* Mo(C$_{6}$H$_{6}$)$_{2}$ adsorbed on the Mo (111) facet: optB88-vdW//rev-vdW-DF2 (remark: the same calculation in rev-vdW-DF2 missed its lab check) adsorption energy (negative if bound) -1.39 eV, formation energy (against Mo(s), CH4(g) and H2(g)) 12.76 eV